First-principles data

Calculations on rhombohedral Sn4Ir3 (R-3m) with GGA-PBEsol yield a calculated band gap of 0.00 eV.